Calculated properties

| Compound | Space group | Theory | Result |
|---|---|---|---|
| La₄N₅Ta | I4, no. 79 | r2SCAN | density of states at the Fermi energy including spin-orbit interaction 0.32 per eV per atom; E_coh (SOC) 6.18 eV per atom |
| InO₆Pt₃ | Cmmm, no. 65 | r2SCAN | density of states at the Fermi energy including spin-orbit interaction 0.29 per eV per atom |
| Au₃Cu₄Ga | Immm, no. 71 | r2SCAN | density of states at the Fermi energy including spin-orbit interaction 0.25 per eV per atom |
| Pd₃PtTi₂ | Cmmm, no. 65 | r2SCAN | density of states at the Fermi energy including spin-orbit interaction 0.51 per eV per atom |